Calculated properties

At the r2SCAN with half a core hole level, the O atom (of those within 4 Å) whose 1s level changes most at an O vacancy (charge +2) in amorphous InGaZnO4 (a-InGaZnO4) (remark: such values missed their lab check; a learned potential made the glass; some sites include a lasting rearrangement of the glass) shows a normalized first moment of the O K-edge XAS (528 to 548 eV, 1 eV broadening, aligned to the measured ZnO peak), averaged across the 5 sites with bonds to 2 In and 1 Ga of 538.51 eV and a center of gravity of the O K-edge absorption from 528 to 548 eV (mean of the 3 sites coordinated to 3 In, 1 eV broadening, energy scale calibrated to the measured ZnO peak) of 538.25 eV.